Computed values

When an unsupported 5-cation-layer ZrO₂ (1̄11) slab cleaved from the monoclinic P21/c phase (adsorbate density 3 H₂O/44 Å² on each face) is calculated with r²SCAN+rVV10 (remark: not checked against measurements), the mean bond length of OH bound to 2 cations (at the surface) is 2.21 Å, the mean Bader charge of OH bound to 2 cations (at the surface) is -0.71 e, the mean bond length of H2O bound to 1 cation (at the surface) is 2.32 Å and the mean Bader charge of H2O bound to 1 cation (at the surface) is 0.00 e. We ran r²SCAN+rVV10 on a substrate-free HfO₂ film with a thickness of 5 cation layers, cut parallel to the (111) plane of the polar Pca21 crystal (polar c axis, 45 Å² surface cell with 3 H₂O adsorbed per face and 1 H⁺ moved from the P+ face to the P− face) (remark: not checked against measurements) and found that its mean bond length of OH bound to 2 cations (at the polarization's positive face) is 2.14 Å, its mean Bader charge of OH bound to 2 cations (at the polarization's positive face) is -0.69 e, its mean bond length of H2O bound to 1 cation (at the polarization's positive face) is 2.26 Å and its mean Bader charge of H2O bound to 1 cation (at the polarization's positive face) is 0.00 e. When a substrate-free Hf₀.₅Zr₀.₅O₂ film with a thickness of 5 cation layers, cut parallel to the (111) plane of the polar Pca21 crystal (c as the polar axis, Hf layers alternating with Zr layers, 45 Å² surface cell with 3 H₂O added to each side and 1 H⁺ removed from the positive side and placed on the negative side) is calculated with r²SCAN+rVV10 (remark: not checked against measurements), the mean bond length of OH bound to 2 cations (at the polarization's negative face) is 2.19 Å, the mean Bader charge of OH bound to 2 cations (at the polarization's negative face) is -0.70 e, the mean bond length of H2O bound to 1 cation (at the polarization's negative face) is 2.35 Å and the mean Bader charge of H2O bound to 1 cation (at the polarization's negative face) is 0.01 e. We ran r²SCAN+rVV10 on anatase TiO₂ (112) (bulk I41/amd, free-standing slab, 6 cation layers) (adsorbate density 1 HF/29 Å² on each face) (remark: not checked against measurements) and found that its mean bond length of OH bound to 2 cations (at the surface) is 1.99 Å and its mean Bader charge of OH bound to 2 cations (at the surface) is -0.58 e.